Calculated properties

substitutional F at the O site in amorphous InGaZnO4 quenched at 3 K/ps, O site originally coordinated by three In atoms at 2.06, 2.09 and 2.10 Å by HSE06 hybrid DFT (remark: a learned potential made the glass; not checked against measurements; one site in one model) -> O vacancy filling energy relative to ½F2 (q = 0 empty, q = +1 filled, E_F at the CBM, negative if exothermic) -4.25 eV, O vacancy filling energy relative to ½F2 (q = +2 empty, q = +1 filled, E_F at the CBM, negative if exothermic) -5.06 eV
B segregant at the Ti-terminated Mo(110)/TiN(111) coincidence interface, interfacial solute density of one atom per 0.98 nm², 14:13 surface cells in coincidence at 0.8°, TiN side strained by 0.2% and -2.7% by RPBE (remark: not checked against measurements; an idealized interface, with no sites tried inside the TiN) -> segregation energy at the most stable site, relative to an interstitial site in bulk Mo (negative = favorable segregation) -1.73 eV
gaseous Ru(PF3)3⁺, cation of: tris(trifluorophosphine)ruthenium by ωB97M-V//ωB97X-D3(BJ) -> spin multiplicity of the ground state 2
aqueous cleavage of the Si-Si bond of Si(OSiH3)2(SiH3)-SiH3 (a cluster model of silicon under its native oxide) by HF, plus 3 explicit H2O, etchant conc. 1 M, proceeding associatively by ωB97M-V/SMD//B3LYP-D4 (remark: this method missed its lab check) -> ΔG of the reactant complex vs. separated reactants (25 °C) 36.4 kJ/mol, ΔG‡(TS1) relative to separated reactants (Si–F formation + 2 H transfers, 25 °C) 50.4 kJ/mol, free energy of the adduct intermediate relative to the isolated reactants at 25 °C 47.0 kJ/mol, Gibbs free energy change from the separate reactants to transition state 2 (Si–Si bond rupture with 2 H transfers) at 25 °C 76.1 kJ/mol, product-complex free energy at 25 °C, referenced to the free reactants -107.9 kJ/mol
Cu2O(100) with 5.6 bridging OH per nm² (a model of copper's native oxide), carrying the product of RuCp2 → C10H9Ru* + H* (by C-H scission, and then H2O leaves to the gas, taking the surface's OH with it), reaction Ru(C5H5)(C5H4)* + H2 → RuH(C5H4)* + CpH, in-plane cell area 1.43 nm², pressure of the gas 10 Pa by transition-state theory on r2SCAN+rVV10 (remark: not checked against measurements; the precursor's own reaction is doubtful) -> activation energy for reaction out of the adsorbed state from the Arrhenius equation at 250 °C 1.61 eV, log10 of the prefactor of the reaction from the adsorbed state in s⁻¹ at 250 °C 11.0, common logarithm of the forward reaction rate coefficient (per second, from the adsorbed state) at 250 °C -4.5, log10(k_−1/s⁻¹) for the reverse step at 250 °C 11.2, Arrhenius desorption energy E_des of the gaseous product, T = 250 °C 1.10 eV, log10 of the prefactor of desorption of the gaseous product in s⁻¹ at 250 °C 17.9
Ta3N5 (Cmcm), interstitial Si by HSE06 hybrid DFT -> d_min(Si–N), q = +4 1.70 Å
diamond cubic Si (Fd-3m), Mo on Si's site, charge 0, spin 1, about Td symmetry, nucleus: Si with 4 Si at 2.35 to 2.36 Å, 3.89 Å from the atom with the most spin, mean of 12 alike by HSE06 hybrid DFT (remark: the isotropic part lacks core polarization) -> smallest-magnitude principal value of the ²⁹Si hyperfine tensor -12.9 MHz, median-magnitude eigenvalue of A(²⁹Si) -13.0 MHz, largest-magnitude principal value of the ²⁹Si hyperfine tensor -15.8 MHz
reaction intermediate of Co(CO)3 + H2 → CoH2(CO)3 (oxidative addition, gas phase), doublet, with both the old and the new bonds by ωB97X-D3(BJ) -> breaking H–H bond length 0.86 Å, Mayer index for the H–H bond that undergoes scission 0.65, Co-H bond distance (bond that forms during the reaction) 1.65 Å, bond order (Mayer) of the Co–H bond formed on going from reactants to products 0.33
clean (001) face of HfO2 in the monoclinic phase, Cl atom (in Cl3Ti; bonded to Ti, and to Hf of the surface) of reacted TiCl4 (split into Cl3Ti (on Hf and O) and Cl (on Hf)), adsorption density 0.95 nm⁻² by r2SCAN on r2SCAN+rVV10 geometries (remark: the surface is metastable, as it has a lower form; other products may be lower) -> ground-state q_Bader(Cl) -0.62 e, Bader charge on core-ionised Cl, counting the hole's positive charge 0.05 e, extra electrons in the adsorbate's Bader volumes with the core hole relative to the ground state (overestimate of charge transfer) 0.26
dissociative ionization of gaseous Co(CO)2(NO)(NH3) by electron impact to give Co(CO)2(NO) + NH3⁺ + 2 e⁻ by ωB97M-V//ωB97X-D3(BJ) (remark: not checked against measurements; spin-contaminated) -> thermochemical threshold at 0 K 11.03 eV
Si at the coincidence interface of Ru(0001) with bcc Ta(110), areal solute density 1/0.76 nm⁻², commensurate 6:5 surface cells, θ = 19.5°, ε(Ta) = 0.2%, -1.8% by r2SCAN meta-GGA (remark: not checked against measurements; an idealized interface, with no sites tried inside the Ta) -> E_seg at the most favorable segregation site, relative to a substitutional site in bulk Ru (negative if bound) -0.50 eV
Ru(0001) slab with an ordered (2×2) overlayer of O adatoms in threefold hcp positions (¼ monolayer), surface Ru atom (bonded to H and 9 Ru; 1.2 Å below the adsorbate-free surface's top heavy atom; one of 2 alike) beside intact adsorbed 3-hexyne, adsorption density 0.99 nm⁻² by r2SCAN+rVV10 -> bond length d(Ru-H) 2.04 Å, shortest Ru-Ru bond distance 2.56 Å, longest Ru–Ru bond length 2.73 Å
one Mo atom filling a monovacancy 2.2 Å beneath the Ti(0001) surface by rev-vdW-DF2 (remark: this method missed its lab check on pure metals; magnetic, but relaxed without spin) -> Mo_Ti defect formation energy with chemical potentials from solid Mo and solid Ti 0.36 eV
a regular O atom near the interface of amorphous SiO2 on amorphous InGaZnO4 (model 2), 1.3 Å into the amorphous InGaZnO4 from interface 2, total charge +1, reaction: O-H → H on another O, sought towards the channel's middle by HSE06 + transition-state theory with a kT/h prefactor (remark: one path at one site in one model; not checked against measurements) -> log₁₀ of the forward reaction rate (s⁻¹) including zero-point energy at 125 °C -2.4, log₁₀ of the forward reaction rate (s⁻¹) including zero-point energy at 400 °C 4.1, log10 k_r (s⁻¹, ZPE-corrected, T = 125 °C) 10.6, log10 k_r (s⁻¹, ZPE-corrected, T = 400 °C) 11.8
single Ag atom on free-standing graphene with a six-atom vacancy (one ring removed) whose 6 edge atoms are each terminated by one F, at its final position after adsorption by r2SCAN+rVV10 -> Bader charge of Ag 0.02 e, Hirshfeld moment on Ag 0.86 Bohr magnetons, net spin magnetization 1 Bohr magnetons, nearest-neighbor Ag–C distance 3.00 Å
(Sr, Si)-codoped w-AlN with Sr on 4.17% and Si on 4.17% of cation sites, zero external stress, random alloy modelled by one Al44Sr2Si2N48 SQS by HSE06 hybrid DFT -> c-axis longitudinal speed of sound under open-circuit conditions 10.63 km/s
fluorite-type CoSi2 (No. 225) by r2SCAN meta-GGA (remark: not checked against measurements) -> squared Drude plasma energy 43.0 eV²
amorphous Si28B6P4O75 (BPSG, 3 B : 2 P : 14 Si), one HF molecule, bottleneck in one cell, ring of 9 Si + 2 B + 2 P + 13 O, center 2.33 Å from the closest atom of the pristine glass, closest contact d(H–O) = 1.65 Å by r2SCAN+rVV10 (remark: not checked against measurements; the glass is a bond-switching model; for the intact gas, which may also react with the glass) -> permeation barrier (highest point on the lowest-barrier path through the glass, relative to the free gas) -0.21 eV, migration energy E_m (deepest site to the peak of the lowest-barrier path across the glass) 0.69 eV, zero-point energy correction to the permeation barrier 0.08 eV
AlN(0001) (initially 0.75 ML NH2 + 0.25 ML NH3 filling the Al top sites) with 3.0 F atoms per nm² in place of NH2, removal of one surface atom as AlF3(g), A = 1.00 nm² per surface cell by RPBE//r2SCAN+rVV10 (remark: not checked against measurements; an upper bound; the polar slab has an unscreened field) -> energy of removal at the most favourable site found, using surface ligands where any are needed 6.89 eV
otherwise H-passivated Ge(001)-2×1 surface, reaction Cl* + H* → HCl(g) (recombinative desorption) at the two atoms of one dimer (Ge-Cl and Sn-H), lateral cell area of 2.56 nm² by rev-vdW-DF2//r2SCAN+rVV10 (remark: r2SCAN+rVV10 missed its lab check on barriers) -> reaction barrier 1.28 eV, reverse activation energy from the adsorbed products 0.18 eV, effective energy barrier including the desorption step (largest climb from any state to any later state) 1.34 eV
N on O's site in amorphous In-Ga-Zn oxide (In:Ga:Zn = 1:2:1), at an O site originally bonded to Ga at 1.82 Å, Ga at 1.90 Å, In at 2.20 Å by DD-PBE0 (remark: a learned potential made the glass; not checked against measurements, and a related check on crystals missed; a single hole may be bound too weakly; one site in one model) -> defect correlation energy U_eff -0.03 eV
a-Al2O3 with F coverage of 7.2 nm⁻², N atom (bonded to 2 C and Si, and to Al of the surface) of intact adsorbed SiH3(NiPr2), adsorption density 0.90 nm⁻² by HSE06 ΔSCF on r2SCAN+rVV10 geometries (remark: its lab check passed, but had no case like this; one small patch, and a learned potential made the glass; the surface is metastable, as it has a lower form; a bond of the surface opens) -> E_B(N 1s) (adsorbate-free surface E_vac = 0, calibrated to one experimental line) 406.06 eV
ZrW2 (No. 227), structure optimized with r2SCAN by r2SCAN with spin–orbit coupling + Boltzmann transport with a constant mean free path (remark: not checked against measurements) -> orbital MR (B ⊥ I, Bλ = 100 T nm, three-axis average) 0.69 %, orbital MR (B ⊥ I, Bλ = 1000 T nm, three-axis average) 26 %, longitudinal orbital MR (three-axis average, field × mean free path = 100 T nm) 0.12 %, longitudinal orbital MR (three-axis average, field × mean free path = 1000 T nm) 4.5 %
PH3 adsorbed on Mo/N-terminated β-Mo2N(001) by RPBE//rev-vdW-DF2 (remark: the same calculation in rev-vdW-DF2 missed its lab check) -> adsorption energy ΔE_ads (exothermic negative) -0.69 eV
baddeleyite-type (P21/c) ZrO2 with 12.5% Ta substitution and 3.12% charge-compensating vacancies, both as a share of cation sites, zero external stress, random alloy modelled by one Zr27Ta4O64 SQS by r2SCAN meta-GGA (remark: not checked against measurements) -> ⟨ε_∞⟩ 4.89
exchange reaction PtCl2(CO)2(g) + AlH3(g) → PtHCl(CO)2(g) + AlH2Cl(g) by ωB97X-D3(BJ) -> internuclear separation of the reacting Pt–Cl bond in the first reactant 2.28 Å, Pt-Cl Mayer BO (reacting bond, reactant 1) 0.81, Pt partial charge in the first reactant (Hirshfeld scheme) 0.33 e, bond distance d(Al–H) (reactant 2, reacting bond) 1.59 Å, second-reactant Mayer bond order for the Al–H bond that undergoes reaction 0.95, Hirshfeld charge on Al in the second reactant 0.49 e
otherwise H-passivated Si(001)-2×1 surface, reaction H2O(g) → OH* + H* (dissociative adsorption; OH goes to the Si atom and H to the Ge atom) at the two atoms of one dimer (bare Si and bare Ge), lateral cell area of 2.36 nm² by HSE06-D3(BJ)//r2SCAN+rVV10 (remark: r2SCAN+rVV10 missed its lab check on barriers) -> surface reaction barrier from the adsorbed reactant, E_act 0.44 eV, energy of the transition state above the separated reactants -0.31 eV, reverse activation barrier E_a(rev) 1.98 eV
CH3CHI⁻ + H dissociation channel of electron attachment to an isolated C2H5I molecule, parent molecule: iodoethane by ωB97M-V//ωB97X-D3(BJ) (remark: not checked against measurements) -> thermochemical threshold at 0 K 3.25 eV
the reaction CCHCHCCHC* → CHCCHCHC* + C* on Ir(111) by r2SCAN+rVV10//rev-vdW-DF2 (remark: the same calculation in rev-vdW-DF2 missed its lab check) -> intrinsic activation energy of the surface step, from the adsorbed reactant 1.31 eV
amorphous SiO2 with a surface OH density of 4.1 nm⁻², N atom (in a molecule with no bond to the surface; bonded to H, C and N; donating an H bond to O) of intact adsorbed 1,2,4-triazole, adsorption density 0.69 nm⁻² by r2SCAN ΔSCF on r2SCAN+rVV10 geometries (remark: not checked against measurements; one small patch, and a learned potential made the glass; the surface is metastable, as it has a lower form) -> core-level N 1s binding-energy shift (relative to N bonded to H, C and N in gaseous triazole) -0.26 eV, initial-state part of the N 1s shift (relative to N bonded to H, C and N in gaseous triazole) 0.63 eV, final-state (screening) part of the N 1s shift (relative to N bonded to H, C and N in gaseous triazole) -0.89 eV
CaF2(111), reaction Ca* + NH3(g) → Ca(NH3)* at a top Ca atom (originally bonded to 7 F), 1.52 nm² cell by rev-vdW-DF2//r2SCAN+rVV10 (remark: not checked against measurements) -> reaction energy for uptake of the ligand -0.57 eV
SiO2 on the basal planes of 4H-SiC, O atom (bonded to 1 C at 1.48 Å and 1 Si at 1.69 Å with an angle of 120°; 5.1 Å from the defect's centre; 0.6 Å into the amorphous SiO2 from the interface at the C face (000-1) of 4H-SiC) at an O vacancy (charge 0; 1.7 Å into the amorphous SiO2 from the interface at the C face (000-1) of 4H-SiC) in a stack by HSE06 ΔSCF (remark: atoms' shifts narrowly missed their lab check; one small model of the interface) -> defect-induced shift in the O 1s binding energy of the same atom -0.01 eV